Simulation summary

r2SCAN run on MgPd₅P (P4/mmm) finished: root mean square Fermi velocity = 6.41 10⁵ m/s, plasma frequency along the a axis = 3.89 eV, intraband plasma frequency for b-axis polarisation = 3.89 eV, Drude plasma frequency for E ∥ c = 4.84 eV
r2SCAN run on V5SiB2 (I4/mcm) finished: root mean square Fermi velocity = 3.08 10⁵ m/s, plasma frequency along the a axis = 2.94 eV, intraband plasma frequency for b-axis polarisation = 2.94 eV, Drude plasma frequency for E ∥ c = 3.23 eV
r2SCAN run on MgAlSn (I4/mmm) finished: root mean square Fermi velocity = 10.89 10⁵ m/s
r2SCAN run on Mo₃Pd (Pm-3n) finished: root mean square Fermi velocity = 3.76 10⁵ m/s, plasma frequency along the a axis = 4.94 eV, intraband plasma frequency for b-axis polarisation = 4.94 eV, Drude plasma frequency for E ∥ c = 4.94 eV
r2SCAN run on Nb₃C (P6₃22) finished: root mean square Fermi velocity = 3.40 10⁵ m/s
r2SCAN run on Ti₄CdC₃ (P6₃/mmc) finished: root mean square Fermi velocity = 4.48 10⁵ m/s, plasma frequency along the a axis = 3.77 eV, intraband plasma frequency for b-axis polarisation = 3.77 eV, Drude plasma frequency for E ∥ c = 1.64 eV
r2SCAN run on BaCu₆P₂ (P4/mmm) finished: root mean square Fermi velocity = 6.61 10⁵ m/s, plasma frequency along the a axis = 4.78 eV, intraband plasma frequency for b-axis polarisation = 4.78 eV, Drude plasma frequency for E ∥ c = 3.75 eV
r2SCAN run on D024 ZrPt3 (P63/mmc) finished: root mean square Fermi velocity = 5.36 10⁵ m/s, plasma frequency along the a axis = 1.96 eV, intraband plasma frequency for b-axis polarisation = 1.96 eV, Drude plasma frequency for E ∥ c = 2.61 eV